Compound  System  Theory  Remark  Result
decomposition of adsorbed Nb(cyclo[CCHCHCHCH]) to an adsorbed niobium atom and adsorbed cyclo[CCHCHCHCH] on the silicon-terminated (10-12) surface of NbSi2  -  harmonic transition-state theory on r2SCAN+rVV10//rev-vdW-DF2  the same calculation in rev-vdW-DF2 missed its lab check on barriers; the surface itself rearranges; a much lower path may exist; DFT didn't follow the whole path; the saddle is mainly another motion than the bond's breaking  base-10 logarithm of the forward reaction rate constant in s⁻¹ at 200 °C -17.2; base-10 logarithm of the forward reaction rate constant in s⁻¹ at 300 °C -11.9; base-10 logarithm of the forward reaction rate constant in s⁻¹ at 400 °C -8.2; log10 of the backward rate constant in site⁻¹ s⁻¹ at 300 °C and unit coverages -1.1
amorphous InGaZnO4 of low density (5.24 g/cm³)  O atom (of a hydroxyl; neighbours Zn at 2.01 Å (which has 4 O), In at 2.26 Å (6 O), In at 2.29 Å (3 O); H at 0.972 Å; 0.97 Å from the defect) at interstitial H (charge -1; as a hydroxyl; nearest metals Zn at 2.4 Å, Ga at 2.6 Å, In at 2.6 Å, In at 2.7 Å and Ga at 2.9 Å)  DFT (r2SCAN)  such values missed their lab check; a learned potential made the glass; metals trap two of the electrons, and in HSE06 such forms are almost never as stable as charge +1  C_Q (e²qQ/h) of ¹⁷O -6.15 MHz; asymmetry parameter of the nuclear quadrupole interaction 0.43
O-deficient, Gd-doped monoclinic ZrO2 (P21/c), 6.25% of cation sites holding Gd and 1.56% of O sites empty for charge neutrality  fully relaxed Zr30Gd2O63 supercell, one special quasi-random structure  DFT (LDA)  -  average clamped static dielectric constant 19.1; smallest principal component of the clamped static dielectric tensor 16.1; intermediate principal static κ at fixed strain 19.7; highest principal static relative permittivity at constant strain 21.6
hydroxylated m-HfO2(-111), OH_t = 2.3 nm⁻² and OH_br = 2.3 nm⁻² (t = terminal, br = bridging)  reaction O-Hf(NEtMe)3* + H2O → O-Hf(NEtMe)2(OH)* + HNEtMe (co-reactant's ligand exchange; following O-H* + Hf(NEtMe)4 → O-Hf(NEtMe)3* + HNEtMe; the grafted Hf is bonded to two O of the surface), cell cross-section 1.31 nm² parallel to the surface  RPBE//r2SCAN+rVV10  r2SCAN+rVV10 missed its lab check on barriers; a higher saddle may lie on the way; the barrier may be largely the molecule's release from another site  ΔE‡ (from the adsorbed state) 1.12 eV; transition state energy with respect to the isolated reactants 0.61 eV; reverse barrier from the adsorbed products 0.76 eV